With GGA-PBEsol, we obtain for Au2GeSb (space group Pmmn) an electronic DOS in a window of about ±0.2 eV centered on the Fermi energy of 0.404 states/eV per atom. With rMGGAC, we obtain for Ba2Au3 (space group R-3m) an electronic DOS in a window of about ±0.2 eV centered on the Fermi energy of 0.518 states/eV per atom. Calculations on a (110)-oriented Ag2CuAl surface (space group P4mm) (8.5 Å film) with GGA-PBEsol (remark: doubtful) yield an electronic DOS in a window of about ±0.2 eV centered on the Fermi energy of 0.354 states/eV per atom. Calculations on the (110) surface of SrCaAg2 (space group P4/mmm) (8.0 Å film) with r²SCAN (remark: doubtful) yield an electronic DOS in a window of about ±0.2 eV centered on the Fermi energy of 0.793 states/eV per atom. With GGA-PBEsol, we obtain for SrLaPt2P2 (space group P-3m1) an electronic DOS in a window of about ±0.2 eV centered on the Fermi energy of 0.222 states/eV per atom, a Hill shear modulus of 45.92 GPa, an isotropic Young's modulus in the Voigt–Reuss–Hill (VRH) scheme of 120.3 GPa, an elastic constant C11 of 207.7 GPa, an elastic constant C12 of 112.5 GPa and an elastic constant C13 of 56.78 GPa. Calculations on the (010) surface of LaCrOSe2 (space group C2/m) (3.9 Å film) with r²SCAN yield an electronic DOS in a window of about ±0.2 eV centered on the Fermi energy of 0.191 states/eV per atom and a spin polarization P close to the Fermi level of 100 %. With GGA-PBEsol, we obtain for MgScPt (space group P-62m) an electronic DOS in a window of about ±0.2 eV centered on the Fermi energy of 0.798 states/eV per atom. Calculations on a (11-20)-oriented Ag2Cu7 surface (space group R-3) (4.6 Å film) with r²SCAN (remark: doubtful) yield an electronic DOS in a window of about ±0.2 eV centered on the Fermi energy of 0.294 states/eV per atom. With r²SCAN, we obtain for a (110)-oriented TiMnFeCo surface (space group F-43m) (4.0 Å film) (remark: doubtful) an electronic DOS in a window of about ±0.2 eV centered on the Fermi energy of 0.702 states/eV per atom, a spin polarization P close to the Fermi level of -39.71 % and a maximum local spin moment of 3.740 μ_B. Calculations on a (001)-oriented Rh5Ni4 surface (space group I4/mmm) (5.5 Å film) with HSE06 yield an electronic DOS in a window of about ±0.2 eV centered on the Fermi energy of 0.401 states/eV per atom, a spin polarization P close to the Fermi level of -20.02 % and a maximum local spin moment of 1.329 μ_B. Calculations on LaCu2P2 (space group P-3m1) with r²SCAN+rVV10 yield an electronic DOS in a window of about ±0.2 eV centered on the Fermi energy of 0.564 states/eV per atom. With r²SCAN+rVV10, we obtain for a (10-10)-oriented Sc3RhAl3Si2 surface (space group P-62m) (5.7 Å film) an electronic DOS in a window of about ±0.2 eV centered on the Fermi energy of 0.488 states/eV per atom. With r²SCAN, we obtain for a (110)-oriented AgCu5Zn4 surface (space group P4/mmm) (6.2 Å film) (remark: doubtful: the cells may differ in a second way, such as a distortion that only some of them made, so their differences needn't come from the stated change) an electronic DOS in a window of about ±0.2 eV centered on the Fermi energy of 0.305 states/eV per atom. With HSE06, we obtain for a (001)-oriented Ti2Mo surface (space group I4/mmm) (18.9 Å film) an electronic DOS in a window of about ±0.2 eV centered on the Fermi energy of 1.122 states/eV per atom. With LDA, we obtain for a (100)-oriented CaZrP surface (space group P4/nmm) (14.4 Å film) an electronic DOS in a window of about ±0.2 eV centered on the Fermi energy of 0.648 states/eV per atom. Calculations on BaMg2AuZn (space group I4mm) with MS1 yield an electronic DOS in a window of about ±0.2 eV centered on the Fermi energy of 0.677 states/eV per atom. With HSE03, we obtain for a (110)-oriented RhNi4Al5 surface (space group P4/mmm) (8.2 Å film) an electronic DOS in a window of about ±0.2 eV centered on the Fermi energy of 0.386 states/eV per atom. With HSE12, we obtain for DyNi2Ge2 (space group I4/mmm) an electronic DOS in a window of about ±0.2 eV centered on the Fermi energy of 0.389 states/eV per atom, a spin polarization P close to the Fermi level of -7.04 % and a maximum local spin moment of 5.073 μ_B. With vdW-DF3-opt1, we obtain for a (10-11)-oriented Ru5Ni2 surface (space group R-3m) (11.4 Å film) an electronic DOS in a window of about ±0.2 eV centered on the Fermi energy of 1.329 states/eV per atom. With GGA-PBEsol, we obtain for WRh (space group Pmma) an electronic DOS in a window of about ±0.2 eV centered on the Fermi energy of 0.703 states/eV per atom and an average v_F of 5.363 10⁵ m/s. Calculations on a (100)-oriented ScNb2Si2 surface (space group P4/mbm) (10.3 Å film) with HSE06 yield an electronic DOS in a window of about ±0.2 eV centered on the Fermi energy of 0.532 states/eV per atom. With r²SCAN, we obtain for the (110) surface of Rh5CuAl4 (space group P4/mmm) (6.3 Å film) an electronic DOS in a window of about ±0.2 eV centered on the Fermi energy of 0.632 states/eV per atom. Calculations on a (10-11)-oriented Co5Ge3 surface (space group P63/mcm) (9.3 Å film) with r²SCAN yield an electronic DOS in a window of about ±0.2 eV centered on the Fermi energy of 0.442 states/eV per atom, a spin polarization P close to the Fermi level of -21.38 % and a maximum local spin moment of 1.749 μ_B. Calculations on a (110) film of Fe4CoAl (about 8 Å thick, with In for the outermost Al) with GGA-PBEsol yield an electronic DOS in a window of about ±0.2 eV centered on the Fermi energy of 0.827 states/eV per atom, a spin polarization P close to the Fermi level of -38.13 % and a maximum local spin moment of 2.690 μ_B.